Calculated properties

Within DFT (LDA), La3ZnSn2 (P4/mmm) is found to have an average volume per atom of 27.4 Å³/atom.
B7NAs6 (R3) was studied in PET-OMat-S (machine-learned potential) (remark: without LO-TO splitting), where its maximum zone-center phonon frequency (no LO-TO splitting) equals 781 cm⁻¹.
Within DFT-HSE06, cobalt distannide (CoSn2) (Fm-3m) is found to have an average DOS within approximately ±0.2 eV of the Fermi level of 0.411 states/eV per atom and an average Fermi velocity of 7.996 10⁵ m/s.
NiGaO3 (P6_3/mmc) (under biaxial strain of +1% in the (11-20) plane) was studied in DFT-PBEsol, where its magnetic moment equals 0.20 μB per atom.
Within TM, ScAg2Zn3 (P6/mmm) is found to have an average DOS within approximately ±0.2 eV of the Fermi level of 0.458 states/eV per atom.
orthorhombic copper germanium selenide (under biaxial strain of +1% in the (001) plane) was studied in DFT-PBEsol, where its lowest zone-centre optic mode frequency (negative when imaginary) equals 51.83 cm⁻¹.
Within r2SCAN+rVV10, V2B3 (Cmcm) (+2% [100] uniaxial strain) is found to have an average DOS within approximately ±0.2 eV of the Fermi level of 0.389 states/eV per atom, an energy difference ΔE with respect to the unstrained lattice of 4.716 meV per atom and a σ_uniaxial (tensile > 0) of 9.011 GPa.
Within GAM, In2Ga2BAs5 (I-4m2) is found to have a bulk modulus B0 of 54 GPa.